LDA run on PtSnO (space group P3m1) finished: DOS within ~0.2 eV of EF = 0.350 states/eV per atom, mean Fermi speed = 3.519 10⁵ m/s
r2SCAN run on Al5P2As3 (space group I-4m2), -1% biaxial strain in the (110) plane finished: perpendicular strain ε⊥ along the (110) normal = 0.947 %
PET-OMat-S (machine-learned potential) run on Pb3CdSnS5 (space group R3m) finished: single-crystal elastic constant C44 = 27.80 GPa, VRH Poisson's ratio = 0.337, longitudinal sound speed in the polycrystalline material = 3.532 km s⁻¹, polycrystalline transverse sound velocity = 1.751 km s⁻¹, Debye temperature ΘD from the average sound velocity = 199.2 K
PET-OMat-S (machine-learned potential) run on Co2CuAl3 (space group Cmmm) finished: lowest q = 0 optical phonon frequency ν_opt (minus sign if imaginary) = 83.90 cm^-1
HSE06 run on Zn2Si (space group Fm-3m) finished: E_f = 0.12 eV/atom
PBEsol run on Pb2ZnSSe2 (space group Imm2) finished: conduction-band effective mass = 0.19 mₑ
HSE06 run on YCd2PO6 (space group R-3, rhombohedral) finished: theoretical band gap Eg = 3.61 eV
PBEsol run on Ba3ZnO4 (space group Cmmm, orthorhombic) finished: hole effective mass mh* harmonically averaged over directions = 0.820 mₑ, maximum zone-centre phonon frequency ω_max of the modelled cell = 455.6 cm^-1